DFT results

reaction acac* → CH3CCHC(CH3)O* + O* on Si-terminated CoSi2(111), acac: acetylacetonate by harmonic transition-state theory on RPBE//rev-vdW-DF2 => log10 of the forward rate constant in s⁻¹ at 200 °C 3.9, log10 of the forward rate constant in s⁻¹ at 300 °C 5.2, log10 of the forward rate constant in s⁻¹ at 400 °C 6.1, log10 of the backward rate constant in site⁻¹ s⁻¹ at 300 °C and unit coverages 7.5
the reaction IrO(Cp)* → IrO* + (Cp)* on Ir(211) by harmonic transition-state theory on optB88-vdW//rev-vdW-DF2 (remark: the same calculation in rev-vdW-DF2 missed its lab check on barriers; no saddle, as the path falls straight to the products) => log10 of the forward rate constant in s⁻¹ at 200 °C 13.0, log10 of the forward rate constant in s⁻¹ at 300 °C 13.1, log10 of the forward rate constant in s⁻¹ at 400 °C 13.1, log10 of the backward rate constant in site⁻¹ s⁻¹ at 300 °C and unit coverages 4.0
the reaction Al(CH3CH(CH2)CH3)Cl2* → Al(CH3CH(CH2)CH3)Cl* + Cl* on Al-terminated Al3Ti(110) by harmonic transition-state theory on RPBE//rev-vdW-DF2 => log10 of the forward rate constant in s⁻¹ at 200 °C 11.0, log10 of the forward rate constant in s⁻¹ at 300 °C 11.3, log10 of the forward rate constant in s⁻¹ at 400 °C 11.5, log10 of the backward rate constant in site⁻¹ s⁻¹ at 300 °C and unit coverages 11.3, reactive sticking coefficient at 300 °C (log10) -0.5
CH3C(CH)CC(CH2)CH3* → CH3C(CH)CC(CH)CH3* + H* on Ru(10-11) by harmonic transition-state theory on RPBE//rev-vdW-DF2 => log10 of the forward rate constant in s⁻¹ at 200 °C 9.3, log10 of the forward rate constant in s⁻¹ at 300 °C 10.1, log10 of the forward rate constant in s⁻¹ at 400 °C 10.6, log10 of the backward rate constant in site⁻¹ s⁻¹ at 300 °C and unit coverages 5.6
step in which adsorbed RhCl2 and adsorbed H react to give adsorbed RhCl and adsorbed HCl on Rh(111) by harmonic transition-state theory on r²SCAN+rVV10//rev-vdW-DF2 (remark: the same calculation in rev-vdW-DF2 missed its lab check on barriers; only an estimate, as no saddle converged; the slab's lower magnetic state isn't used) => log10 of the forward rate constant in s⁻¹ at 200 °C, per site at unit coverages -7.0, log10 of the forward rate constant in s⁻¹ at 300 °C, per site at unit coverages -3.2, log10 of the forward rate constant in s⁻¹ at 400 °C, per site at unit coverages -0.6, log10 of the backward rate constant in site⁻¹ s⁻¹ at 300 °C and unit coverages 11.6
scission of SiH3F* into SiH3* and F* on the (011) face of IrSi terminated by Si (axes b < a < c) by harmonic transition-state theory on r²SCAN+rVV10//rev-vdW-DF2 (remark: the same calculation in rev-vdW-DF2 missed its lab check on barriers; it probably has a faster way to split) => log10 of the forward rate constant in s⁻¹ at 200 °C 8.0, log10 of the forward rate constant in s⁻¹ at 300 °C 8.7, log10 of the forward rate constant in s⁻¹ at 400 °C 9.2, log10 of the backward rate constant in site⁻¹ s⁻¹ at 300 °C and unit coverages -7.1, reactive sticking coefficient at 300 °C (log10) -3.2
HCOOH* → CHOH* + O* on Mo(111) by harmonic transition-state theory on optB88-vdW//rev-vdW-DF2 (remark: the same calculation in rev-vdW-DF2 missed its lab check on barriers) => log10 of the forward rate constant in s⁻¹ at 200 °C 5.8, log10 of the forward rate constant in s⁻¹ at 300 °C 7.0, log10 of the forward rate constant in s⁻¹ at 400 °C 7.9, log10 of the backward rate constant in site⁻¹ s⁻¹ at 300 °C and unit coverages 2.5, reactive sticking coefficient at 300 °C (log10) 0.0
*SiBr2I → *SiBrI + *Br on NbSi2(10-12) (Si-terminated) by harmonic transition-state theory on RPBE//rev-vdW-DF2 => log10 of the forward rate constant in s⁻¹ at 200 °C 9.4, log10 of the forward rate constant in s⁻¹ at 300 °C 10.0, log10 of the forward rate constant in s⁻¹ at 400 °C 10.3, log10 of the backward rate constant in site⁻¹ s⁻¹ at 300 °C and unit coverages 6.9
*AlH(CH3)2 → *Al(CH3)2 + *H on the Al/Ni-terminated NiAl(110) facet by harmonic transition-state theory on RPBE//rev-vdW-DF2 => log10 of the forward rate constant in s⁻¹ at 200 °C 13.0, log10 of the forward rate constant in s⁻¹ at 300 °C 13.1, log10 of the forward rate constant in s⁻¹ at 400 °C 13.1, log10 of the backward rate constant in site⁻¹ s⁻¹ at 300 °C and unit coverages 11.6, reactive sticking coefficient at 300 °C (log10) 0.0
reaction Mo(HN(CH3)2)(N(CH3)2)3(NH)* → Mo(N(CH3)2)3(NH)* + HN(CH3)2* on Mo/N-terminated β-Mo2N(001) by harmonic transition-state theory on r²SCAN+rVV10//rev-vdW-DF2 (remark: the same calculation in rev-vdW-DF2 missed its lab check on barriers; the barrier may be too low, as DFT didn't follow the whole path; a much lower path may exist; the saddle is mainly another motion than the bond's breaking) => log10 of the forward rate constant in s⁻¹ at 200 °C -4.0, log10 of the forward rate constant in s⁻¹ at 300 °C -0.5, log10 of the forward rate constant in s⁻¹ at 400 °C 1.9, log10 of the backward rate constant in site⁻¹ s⁻¹ at 300 °C and unit coverages -10.8
reaction Ru(Cp)* → Ru* + (Cp)* on Ru/Si-terminated CsCl-type RuSi(110) by harmonic transition-state theory on RPBE//rev-vdW-DF2 => log10 of the forward rate constant in s⁻¹ at 200 °C -10.4, log10 of the forward rate constant in s⁻¹ at 300 °C -6.4, log10 of the forward rate constant in s⁻¹ at 400 °C -3.6, log10 of the backward rate constant in site⁻¹ s⁻¹ at 300 °C and unit coverages 12.1
the reaction CH3CHC* → CH2CHC* + H* on Si-terminated TaSi2(10-12) by harmonic transition-state theory on RPBE//rev-vdW-DF2 => log10 of the forward rate constant in s⁻¹ at 200 °C 3.7, log10 of the forward rate constant in s⁻¹ at 300 °C 5.3, log10 of the forward rate constant in s⁻¹ at 400 °C 6.4
the reaction MoOCl2* → MoCl2* + O* on Mo/Si-terminated tetragonal MoSi2(110) by harmonic transition-state theory on RPBE//rev-vdW-DF2 => log10 of the forward rate constant in s⁻¹ at 200 °C 6.4, log10 of the forward rate constant in s⁻¹ at 300 °C 7.6, log10 of the forward rate constant in s⁻¹ at 400 °C 8.5, log10 of the backward rate constant in site⁻¹ s⁻¹ at 300 °C and unit coverages 6.6
CHC(ads) → C2(ads) + H(ads) on TiSi(210) (Si termination, b < c < a setting) by harmonic transition-state theory on RPBE//rev-vdW-DF2 => log10 of the forward rate constant in s⁻¹ at 200 °C 1.5, log10 of the forward rate constant in s⁻¹ at 300 °C 3.5, log10 of the forward rate constant in s⁻¹ at 400 °C 5.0, log10 of the backward rate constant in site⁻¹ s⁻¹ at 300 °C and unit coverages 7.7
decomposition of surface-bound CH2CHCH2 to surface-bound CH2CH and CH2 on silicon-terminated NiSi2(111) by harmonic transition-state theory on optB88-vdW//rev-vdW-DF2 (remark: the same calculation in rev-vdW-DF2 missed its lab check on barriers) => log10 of the forward rate constant in s⁻¹ at 200 °C -5.1, log10 of the forward rate constant in s⁻¹ at 300 °C -1.8, log10 of the forward rate constant in s⁻¹ at 400 °C 0.6, log10 of the backward rate constant in site⁻¹ s⁻¹ at 300 °C and unit coverages 2.6
reaction Zn(N(CH3)2)(C2H5)* → Zn(C2H5)* + N(CH3)2* on W(110) by harmonic transition-state theory on rev-vdW-DF2 (remark: this method missed its lab check on barriers; no saddle, as the path falls straight to the products) => log10 of the forward rate constant in s⁻¹ at 200 °C 13.0, log10 of the forward rate constant in s⁻¹ at 300 °C 13.1, log10 of the forward rate constant in s⁻¹ at 400 °C 13.1, log10 of the backward rate constant in site⁻¹ s⁻¹ at 300 °C and unit coverages 8.1, reactive sticking coefficient at 300 °C (log10) 0.0
*CH3CO → *CH3C + *O on the Al/Rh-terminated RhAl(110) facet by harmonic transition-state theory on RPBE//rev-vdW-DF2 => log10 of the forward rate constant in s⁻¹ at 200 °C -2.0, log10 of the forward rate constant in s⁻¹ at 300 °C 0.5, log10 of the forward rate constant in s⁻¹ at 400 °C 2.3, log10 of the backward rate constant in site⁻¹ s⁻¹ at 300 °C and unit coverages 2.0
HCl(ads) → Cl(ads) + H(ads) on δ-Ni2Si(100) (Ni-terminated, cell axes b < a < c) by harmonic transition-state theory on optB88-vdW//rev-vdW-DF2 (remark: the same calculation in rev-vdW-DF2 missed its lab check on barriers; the saddle is mainly another motion than the bond's breaking) => log10 of the forward rate constant in s⁻¹ at 200 °C 12.4, log10 of the forward rate constant in s⁻¹ at 300 °C 12.5, log10 of the forward rate constant in s⁻¹ at 400 °C 12.5, log10 of the backward rate constant in site⁻¹ s⁻¹ at 300 °C and unit coverages 4.4, reactive sticking coefficient at 300 °C (log10) 0.0
reaction Ru(acac)2(CO)2* → Ru(CH3C(O)CC(CH3)O)(acac)(CO)2* + H* on Al-terminated RuAl(100), acac: acetylacetonate by harmonic transition-state theory on RPBE//rev-vdW-DF2 => log10 of the forward rate constant in s⁻¹ at 200 °C 4.6, log10 of the forward rate constant in s⁻¹ at 300 °C 6.2, log10 of the forward rate constant in s⁻¹ at 400 °C 7.3, reactive sticking coefficient at 300 °C (log10) -2.4
dissociation of adsorbed WOI3 into WI3* and O* on Si-terminated t-WSi2(112) (tetragonal) by harmonic transition-state theory on RPBE//rev-vdW-DF2 (remark: the surface itself rearranges; the saddle has no imaginary mode on a rigid slab) => log10 of the forward rate constant in s⁻¹ at 200 °C 11.2, log10 of the forward rate constant in s⁻¹ at 300 °C 11.4, log10 of the forward rate constant in s⁻¹ at 400 °C 11.6, log10 of the backward rate constant in site⁻¹ s⁻¹ at 300 °C and unit coverages 1.3
H-elimination step BH2OCH(CH2N(CH3)2)(CH3)(ad) → BHOCH(CH2N(CH3)2)(CH3)(ad) + H(ad) on Ni(111) by harmonic transition-state theory on optB88-vdW//rev-vdW-DF2 (remark: the same calculation in rev-vdW-DF2 missed its lab check on barriers) => log10 of the forward rate constant in s⁻¹ at 200 °C 13.0, log10 of the forward rate constant in s⁻¹ at 300 °C 13.1, log10 of the forward rate constant in s⁻¹ at 400 °C 13.1, log10 of the backward rate constant in site⁻¹ s⁻¹ at 300 °C and unit coverages 9.2, reactive sticking coefficient at 300 °C (log10) 0.0
the reaction SiCl2CH3* → CH3* + SiCl2* on Si-terminated C49-TiSi2(021) (axes a < c < b) by harmonic transition-state theory on optB88-vdW//rev-vdW-DF2 (remark: the same calculation in rev-vdW-DF2 missed its lab check on barriers) => log10 of the forward rate constant in s⁻¹ at 200 °C -1.6, log10 of the forward rate constant in s⁻¹ at 300 °C 0.9, log10 of the forward rate constant in s⁻¹ at 400 °C 2.6, log10 of the backward rate constant in site⁻¹ s⁻¹ at 300 °C and unit coverages -0.1
the reaction Pt(MeCp)(CH3)3* + H* → Pt(MeCp)(CH3)2* + CH4* on Si-terminated PtSi(011) (axes b < a < c) by harmonic transition-state theory on r²SCAN+rVV10//rev-vdW-DF2 (remark: the same calculation in rev-vdW-DF2 missed its lab check on barriers) => log10 of the forward rate constant in s⁻¹ at 200 °C, per site at unit coverages 1.3, log10 of the forward rate constant in s⁻¹ at 300 °C, per site at unit coverages 3.4, log10 of the forward rate constant in s⁻¹ at 400 °C, per site at unit coverages 4.8, log10 of the backward rate constant in site⁻¹ s⁻¹ at 300 °C and unit coverages -13.9
reaction IrCp(CO)* → Ir(Cp)* + CO* on Al/Ir-terminated IrAl(110) by harmonic transition-state theory on RPBE//rev-vdW-DF2 => log10 of the forward rate constant in s⁻¹ at 200 °C 11.7, log10 of the forward rate constant in s⁻¹ at 300 °C 11.9, log10 of the forward rate constant in s⁻¹ at 400 °C 12.0, log10 of the backward rate constant in site⁻¹ s⁻¹ at 300 °C and unit coverages 6.6
CO* dissociation to C* and O* on the Al/Sc termination of Al3Sc(111) by harmonic transition-state theory on RPBE//rev-vdW-DF2 (remark: no saddle, as the path falls straight to the products) => log10 of the forward rate constant in s⁻¹ at 200 °C 1.9, log10 of the forward rate constant in s⁻¹ at 300 °C 3.6, log10 of the forward rate constant in s⁻¹ at 400 °C 4.8, reactive sticking coefficient at 300 °C (log10) -5.2